DFT results

CaGdSc$_{4}$O$_{8}$ in Pmn2$_{1}$ / DFT-r2SCAN / maximum local magnetic moment 6.89 μB / magnetization 0.00 T / absolute spin polarisation at the Fermi level 0.00 % / energetic preference for ferromagnetism over the lowest-lying alternative ordering -7 meV per magnetic atom
Ba$_{3}$MoN$_{4}$ in Pbca / DFT-r2SCAN / net magnetic moment μ 0.00 μB/atom
Cs2La2Ti3O10 in I4/mmm / r²SCAN+U / bulk modulus B 66 GPa
Be$_{2}$GeSiP$_{4}$ in I$\bar{4}$ / DFT-r2SCAN / formation energy from the elements -0.39 eV per atom
TiW(PO$_{4}$)$_{3}$ in R3c / r²SCAN+U / mass density 3.71 g/cm³ / energy above the convex hull of competing phases 7 meV/atom
Pd$_{5}$AgAu$_{3}$In in P4/mmm / DFT-r2SCAN / mass density 13.65 g/cm³ / energy above the convex hull of competing phases 14 meV/atom / E$_{coh}$ per atom 3.87 eV per atom / N(E$_{F}$) 0.28 per eV per atom
La4PdCu2Si3HCl in R3m / DFT-r2SCAN / rigidity modulus 42 GPa / E-modulus 105 GPa
Ba$_{3}$As$_{2}$Se$_{6}$ in R3c / r²SCAN+rVV10 / net magnetic moment μ 0.00 μB/atom
SrBeF$_{4}$ in I4$_{1}$/amd, (310)-oriented surface / DFT-r2SCAN / specific surface energy 0.50 J m-2
CuAl$_{2}$VN$_{4}$ in I$\bar{4}$2m, (101)-oriented surface / DFT-r2SCAN / specific surface energy 1.94 J m-2
KNb8P4Se8 in P-6m2 / r²SCAN+rVV10 / formation energy from the elements -1.10 eV per atom
Ga$_{4}$BN$_{5}$ in P$\bar{4}$m2 / DFT-r2SCAN / shallow-donor binding energy in the hydrogenic effective-mass approximation 54.2 meV / effective Bohr radius of a hydrogenic donor 15.0 Å / effective static dielectric constant seen by a point charge 8.8
Ti$_{3}$CO$_{3}$ in P2$_{1}$/m / DFT-r2SCAN / mass density 4.54 g/cm³ / energy above the convex hull of competing phases 27 meV/atom / E$_{coh}$ per atom 6.86 eV per atom / N(E$_{F}$) 0.25 per eV per atom
Y$_{2}$VO$_{4}$(PO$_{4}$) in I$\bar{4}$m2 / DFT-r2SCAN / net magnetic moment μ 0.00 μB/atom
Ga27As25N2 in P1 / DFT-HSE06 / volume per atom 21.8 Å^3/atom
Sc$_{3}$RuBr$_{4}$ in I4$_{1}$/a, (100)-oriented surface / r²SCAN+rVV10 / specific surface energy 0.35 J m-2
ScGe in P$\bar{6}$2m / DFT-r2SCAN / rigidity modulus 47 GPa / E-modulus 118 GPa
NdCu4P2 in Pnnm / DFT (LDA) / mass density 7.86 g/cm³ / N(E$_{F}$) 0.18 per eV per atom
Rb$_{4}$NaLi$_{3}$O$_{4}$ in Cm / r²SCAN+rVV10 / formation energy from the elements -1.46 eV per atom
GdAl23Si6O48 in Pm, (20-1) surface / DFT-r2SCAN / specific surface energy 1.09 J m-2
Sb$_{4}$Te$_{3}$ in R$\bar{3}$m / r²SCAN+rVV10 / formation energy from the elements -0.09 eV per atom
MoO$_{3}$ in P2$_{1}$3 / r²SCAN+U / mass density 4.66 g/cm³; vs lab value: MoO3 (orthorhombic, Pnma): density 4.692 g/cm³
TlReO4 in Pbcn, (110) surface / r²SCAN+rVV10 / specific surface energy 0.25 J m-2
ZrMo2O8 in Pmn21 / DFT-HSE06 / calculated min. direct gap 4.97 eV / mass density 3.39 g/cm³ / energy above the convex hull of competing phases -44 meV/atom; vs lab value: ZrMo2O8 (monoclinic, C2/c): density 4.771 g/cm³ (powder, X-ray density, X-ray diffraction)